crystal  system  functional  remark  Hf 4f7/2 BE (vs. E_vac of the adsorbate-free surface, one-point calibration to experiment) [eV]
hydroxylated monoclinic HfO2(-111), with 2.3 terminal OH and 2.3 bridging OH per nm²  surface Hf atom (bonded to 6 O, and to O of the adsorbate; 1.8 Å below the adsorbate-free surface's top heavy atom) beside the adsorbed product of the step O-Ta(NtBu)(NEt2)2* + H2O → O-Ta(NtBu)(NEt2)(OH)* + HNEt2 (earlier: Ta(NtBu)(NEt2)3 binds at O-H and loses NEt2 as HNEt2), coverage 0.76 per nm²  HSE06 ΔSCF on r2SCAN+rVV10 geometries  its lab check passed, but had no case like this; its calibration, in a metal, may not carry over; the product may have lower forms; less sure for a transition metal in a compound  21.42